First-principles data

alpha-quartz O2Si, C_i, charge +1, spin 1/2, about C1 symmetry, nucleus: C with 1 O at 1.17 Å and 2 Si at 1.97 to 2.00 Å, part of the defect, 1.17 Å from the atom with the most spin | r²SCAN on HSE06 geometries (remark: a lower, rearranged state exists; in a test radical the isotropic part was over 25% off the all-electron value) | ¹³C Fermi contact term a: -54.6 MHz | axial component b of the carbon-13 hyperfine tensor (A∥ = a + 2b): 28.2 MHz
InGaZnO4 (amorphous, low density, 5.53 g/cm³), O atom (neighbours Ga at 1.91 Å (which has 4 O), Zn at 1.98 Å (4 O), Zn at 2.06 Å (4 O), In at 2.27 Å (5 O); 2.33 Å from the defect) at an O vacancy (charge +2; the missing O was bonded to 1 Ga and 2 Zn; nearest metals Zn at 2.2 Å, Ga at 2.3 Å, Zn at 2.5 Å, Zn at 3.1 Å and Ga at 3.7 Å), 1 eV broadening, energy scale calibrated to ZnO's measured peak | r²SCAN with half a core hole (remark: such values missed their lab check; a learned potential made the glass) | O K-edge onset energy (σ = 0.25 Mb): 532.55 eV | O K-edge XAS centroid (528–548 eV): 538.57 eV | location of the 1st of 2 maxima in the O K-edge absorption cross-section: 534.9 eV | O K-edge photoabsorption peak location (no. 2 of 2): 543.4 eV